DFT results

DD-RSH-CAM gives the point defect Ge_Mg in MgAl2O4 spinel (remark: the host's gap may be too wide) a charge-state transition level (2+/0) referenced to the VBM of 6.24 eV and a charge-state transition level (2+/0) under the CBM of 3.00 eV.
r2SCAN predicts that Os on Hf's site in monoclinic HfO2 in P21/c (net spin 1 μB at charge +3 and 2 μB at charge +2) (remark: the host itself traps this carrier about as well; this method missed its lab check) has a charge-state transition level (3+/2+) referenced to the VBM of 0.01 eV and a charge-state transition level (3+/2+) under the CBM of 4.57 eV.
HSE06 gives the point defect K_Si in 4H-SiC (Wyckoff 2a site, 4-fold coordinated by C, mean neighbour distance 1.88 Å) (remark: the host's gap may be too narrow) a charge-state transition level (+/0) referenced to the VBM of 1.15 eV, a charge-state transition level (+/0) under the CBM of 1.99 eV, a charge-state transition level (0/−) referenced to the VBM of 1.54 eV, a charge-state transition level (0/−) under the CBM of 1.60 eV, a charge-state transition level (−/2−) referenced to the VBM of 2.12 eV and a charge-state transition level (−/2−) under the CBM of 1.02 eV.
G0W0@r2SCAN + r2SCAN relaxation energies predicts that the point defect Zn_i in YAG (Y3Al5O12) in Ia-3d (remark: a lower state may be missing; a charge may not be stable; the host's gap may be too narrow; not converged with the cell's size; not checked against measurements) has a charge-state transition level (+/0) referenced to the VBM of 5.89 eV.
HSE06 predicts that the V_O–V_O center in m-ZrO2 (charge-state-specific ground-state geometry) (remark: its two charges lie on unlike sites or axes; not checked against measurements) has a charge-state transition level (0/−) referenced to the VBM of 4.76 eV, a pressure coefficient of ε(0/-1) − EV of -2 meV/GPa and a pressure coefficient of EC − ε(0/-1) of -2 meV/GPa.
r2SCAN+rVV10 + SOC predicts that substitutional Fe on the Se site in freestanding 2H-WSe2 monolayer (remark: such values missed their lab check) has a charge-state transition level (+/0) referenced to the VBM of 0.30 eV, a charge-state transition level (+/0) under the CBM of 1.11 eV, a vacuum-referenced (+1/0) charge transition level of -4.79 eV, a charge-state transition level (0/−) referenced to the VBM of 1.30 eV, a charge-state transition level (0/−) under the CBM of 0.11 eV and a vacuum-referenced (0/-1) charge transition level of -3.79 eV.
r2SCAN with HSE06 band edges predicts that the point defect Se_O in anatase TiO2 (remark: an unsure finite-size correction; the host's gap is unsure) has a charge-state transition level (6+/2+) referenced to the VBM of 2.27 eV and a charge-state transition level (6+/2+) under the CBM of 1.36 eV.
G0W0@r2SCAN + r2SCAN relaxation energies gives the point defect Ge_Y in orthorhombic YF3 in Pnma (remark: the host's gap may be too narrow; not converged with the cell's size; not checked against measurements) a charge-state transition level (+/−) referenced to the VBM of 5.39 eV and a charge-state transition level (−/2−) referenced to the VBM of 9.99 eV.
DD-RSH-CAM predicts that the point defect Cl_i in zinc blende BP in F-43m (remark: a lower state may be missing; not converged with the cell's size; a charge may not be stable; this method missed its lab check) has a charge-state transition level (0/−) referenced to the VBM of 1.90 eV and a charge-state transition level (0/−) under the CBM of 0.06 eV.
rev-vdW-DF2 predicts that substitutional Ag on the W site in freestanding 2H-WS2 monolayer (remark: such values missed their lab check) has a charge-state transition level (+/0) referenced to the VBM of 0.25 eV, a charge-state transition level (+/0) under the CBM of 1.62 eV, a vacuum-referenced (+1/0) charge transition level of -5.68 eV, a charge-state transition level (0/−) referenced to the VBM of 1.19 eV, a charge-state transition level (0/−) under the CBM of 0.68 eV and a vacuum-referenced (0/-1) charge transition level of -4.74 eV.
r2SCAN predicts that N on O's site in amorphous In-Zn oxide (In:Zn = 5:1) (at an O site originally bonded to In at 2.09 Å, In at 2.14 Å, In at 2.19 Å) (remark: a learned potential made the glass; not checked against measurements, and a related check on crystals missed; one site in one model) has a charge-state transition level (+/−) referenced to the VBM of 1.07 eV.
HSE06 gives Mg_Sn in free-standing monolayer 1T-SnS2 (remark: the same atoms are lower as another defect; such values missed their lab check) a charge-state transition level (+/0) referenced to the VBM of 0.51 eV, a charge-state transition level (+/0) under the CBM of 2.01 eV and a vacuum-referenced (+1/0) charge transition level of -6.93 eV.
DD-RSH-CAM predicts that the point defect Si_O in ferroelectric LiNbO3 has a charge-state transition level (−/2−) referenced to the VBM of 5.85 eV and a charge-state transition level (−/2−) under the CBM of 0.44 eV.
DD-RSH-CAM gives the point defect Mg_i in zinc blende Ge0.5Si0.5 in F-43m (remark: a lower state may be missing; a less sure level; may be too deep; this method missed its lab check) a charge-state transition level (2+/+) referenced to the VBM of 0.65 eV and a charge-state transition level (2+/+) under the CBM of 0.36 eV.
r2SCAN+rVV10 + SOC predicts that Sn on Ga's site in free-standing monolayer GaTe (remark: such values missed their lab check) has a charge-state transition level (+/0) referenced to the VBM of 1.03 eV, a charge-state transition level (+/0) under the CBM of 0.68 eV, a vacuum-referenced (+1/0) charge transition level of -4.38 eV, a charge-state transition level (0/−) referenced to the VBM of 1.51 eV, a charge-state transition level (0/−) under the CBM of 0.20 eV and a vacuum-referenced (0/-1) charge transition level of -3.90 eV.
DD-RSH-CAM gives the point defect P_Se in monoclinic As2Se3 in P21/c (site 4e (2 × As, mean bond length 2.41 Å)) (remark: this method missed its lab check) a charge-state transition level (+/−) referenced to the VBM of 1.05 eV and a charge-state transition level (+/−) under the CBM of 1.14 eV.
DD-RSH-CAM predicts that the point defect Ti_Ce in fluorite CeO2 (remark: less sure for a partly filled d or f shell; r2SCAN misplaces the host's 4f levels; this method missed its lab check) has a charge-state transition level (4+/3+) referenced to the VBM of 0.96 eV, a charge-state transition level (4+/3+) under the CBM of 4.18 eV, a charge-state transition level (3+/2+) referenced to the VBM of 1.67 eV, a charge-state transition level (3+/2+) under the CBM of 3.47 eV, a charge-state transition level (2+/0) referenced to the VBM of 1.89 eV and a charge-state transition level (2+/0) under the CBM of 3.24 eV.
HSE06 gives a single N-for-O substitution in an amorphous oxide with cation composition In:Ga:Zn = 5:1:3 (oxygen position formerly bound to one zinc atom at 2.15 Å and three indium atoms at 2.07, 2.23 and 2.34 Å) (remark: a learned potential made the glass; not checked against measurements, and a related check on crystals missed; one site in one model; may include the glass's own relaxation) a charge-state transition level (+/−) referenced to the VBM of 1.82 eV.
r2SCAN+rVV10 + SOC predicts that a vacancy of Zr in free-standing monolayer ZrNCl (β) (remark: such values missed their lab check) has a charge-state transition level (2+/+) referenced to the VBM of 0.00 eV, a charge-state transition level (2+/+) under the CBM of 2.19 eV, a vacuum-referenced (+2/+1) charge transition level of -6.94 eV, a charge-state transition level (+/0) referenced to the VBM of 0.50 eV, a charge-state transition level (+/0) under the CBM of 1.69 eV and a vacuum-referenced (+1/0) charge transition level of -6.45 eV.
HSE06 gives the point defect Ni_i in zinc blende GaAs (total magnetic moment 1 μB for q = +1 and 0 μB for q = 0, metastable configuration at q = 0) a charge-state transition level (+/0) referenced to the VBM of 0.69 eV and a charge-state transition level (+/0) under the CBM of 0.66 eV.
DD-RSH-CAM predicts that Y on Al's site in ScAl7N8 in Cm (an ordered alloy, on the 2a site with 4 N neighbours at a mean 1.91 Å) (remark: a charge may not be stable) has a charge-state transition level (0/−) referenced to the VBM of 5.97 eV and a charge-state transition level (0/−) under the CBM of 0.05 eV.
r2SCAN+rVV10 on r2SCAN geometries predicts that an additional Ru atom in BPSG containing three B and two P atoms for every 14 Si atoms (averaged over the lowest-energy site in each cell) (remark: not checked against measurements; the glass is a bond-switching model) has a charge-state transition level (2+/+) referenced to the VBM of 1.61 eV, a charge-state transition level (+/0) referenced to the VBM of 3.09 eV and a charge-state transition level (0/−) referenced to the VBM of 3.88 eV.
r2SCAN+rVV10 + SOC gives freestanding monolayer h-BN with Mo substituted at the B site (remark: such values missed their lab check) a charge-state transition level (+/0) referenced to the VBM of 0.40 eV and a vacuum-referenced (+1/0) charge transition level of -5.64 eV.
rev-vdW-DF2 predicts that substitutional Mn–Se vacancy complex, with Mn at the Mo site, in freestanding monolayer 2H-MoSe2 (remark: its spin or shape changed in this method; such values missed their lab check) has a charge-state transition level (−/2−) referenced to the VBM of 2.17 eV, a charge-state transition level (−/2−) under the CBM of -0.67 eV and a vacuum-referenced (-1/-2) charge transition level of -3.37 eV.
HSE06 gives the point defect Gd_Al in wurtzite AlN in P63mc (remark: the host's gap may be too narrow; 4f levels left out) a charge-state transition level (+/0) referenced to the VBM of 0.23 eV and a charge-state transition level (+/0) under the CBM of 5.36 eV.
r2SCAN with HSE06 band edges + a hydrogenic model with r2SCAN's band mass predicts that the point defect Si_i in rutile SnO2 (remark: a lower state may be missing; the host's gap may be too narrow) has a charge-state transition level (+/0) referenced to the VBM of 2.83 eV and a charge-state transition level (+/0) under the CBM of 0.02 eV.
DD-r2SCAN predicts that Pt on Si's site in beta-Si3N4 in P63/m (net spin 1 μB at charge +1 and 0 μB at charge 0) has a charge-state transition level (+/0) referenced to the VBM of 1.34 eV and a charge-state transition level (+/0) under the CBM of 5.61 eV.
G0W0@r2SCAN + r2SCAN relaxation energies predicts that the point defect Ge_Si in sinoite (Si2ON2) (remark: the host's gap may be too narrow; not converged with the cell's size; not checked against measurements) has a charge-state transition level (0/2−) referenced to the VBM of 5.94 eV.
r2SCAN+rVV10 predicts that H_ad–Nb_Mo complex, free-standing 2H-phase MoS2 single layer (remark: the same atoms are lower as another defect; such values missed their lab check) has a charge-state transition level (0/−) referenced to the VBM of 1.99 eV, a charge-state transition level (0/−) under the CBM of -0.23 eV and a vacuum-referenced (0/-1) charge transition level of -4.17 eV.
r2SCAN with HSE06 band edges predicts that the point defect H_i in hexagonal La2O3 (remark: r2SCAN misplaces the host's 4f levels; a lower state may be missing; a charge may not be stable; the host's gap may be too narrow) has a charge-state transition level (+/−) referenced to the VBM of 3.21 eV and a charge-state transition level (+/−) under the CBM of 2.07 eV.
r2SCAN gives a single N-for-O substitution in an amorphous oxide with cation composition In:Ga:Zn = 2:3:1 (in place of an O atom that was bonded to two Ga (1.86, 2.06 Å) and two In (2.20, 2.23 Å)) (remark: a learned potential made the glass; not checked against measurements, and a related check on crystals missed; one site in one model) a charge-state transition level (+/−) referenced to the VBM of 0.73 eV.
DD-RSH-CAM predicts that C on S's site in zinc-blende CdS in F-43m has a charge-state transition level (0/−) referenced to the VBM of 1.68 eV and a charge-state transition level (0/−) under the CBM of 1.00 eV.